First-principles data

1. Cu2Bi2O2SSe (P4mm), -2.4% strain applied along the [001] axis: rVV10 strain energy 1.908 meV/atom, uniaxial tensile stress (negative in compression) -1.427 GPa
2. C (Fd-3m), [110]–[001] shear strain: +1.5%: PET-OMAD-S (machine-learned potential) strain energy 2.052 meV/atom, shear stress component 7.899 GPa